## LaPt2 (110) grown on La3TaO7 (001)
r2SCAN+rVV10 results
remark: this method failed a lab check: work of separation
ideal work of separation: 1.55 J m-2

## Ru (10-10) grown on NbO (100)
r2SCAN+rVV10 results
ideal work of separation: 5.37 J m-2
shortest nearest-neighbour distance across the interface: 2.38 Å
work function of Ru minus that of NbO: 1.39 eV

## Fm-3m Cu(110) on R3m InSe(0001), fit 2
r2SCAN+rVV10 results
remark: this method failed a lab check: work of separation
ideal work of separation: 0.894 J m-2

## SrO (100) grown on Li3P (0001)
r2SCAN+rVV10 results
ideal work of separation: 1.09 J m-2
shortest nearest-neighbour distance across the interface: 1.83 Å
dipole potential step across the interface: -0.915 eV

## P-3m1 HfTe2(0001) on Pm-3m NiAl(111)
r2SCAN+rVV10 results
ideal work of separation: 1.34 J m-2
shortest nearest-neighbour distance across the interface: 2.48 Å
work function of HfTe2 minus that of NiAl: 0.503 eV

## LaZn (110) grown on cubic TaN (100)
r2SCAN+rVV10 results
ideal work of separation: 2.12 J m-2
shortest nearest-neighbour distance across the interface: 2.23 Å
work function of LaZn minus that of TaN: 0.0873 eV

## In (001) grown on cubic TaN (100)
r2SCAN+rVV10 results
ideal work of separation: 1.22 J m-2
shortest nearest-neighbour distance across the interface: 2.91 Å
work function of In minus that of TaN: 0.961 eV

## Co2Si (100) grown on WC (10-11)
r2SCAN+rVV10 results
ideal work of separation: 5.47 J m-2
shortest nearest-neighbour distance across the interface: 1.85 Å
work function of Co2Si minus that of WC: 0.276 eV